First-principles data

AM05 gives ordered Ba0.25Sr0.75CaSb in Amm2, no. 38 (remark: doubtful: it includes the strain energy of another functional's geometry) a mixing energy relative to SrCaSb and BaCaSb in the I4/mmm structure of 4.219 meV/atom.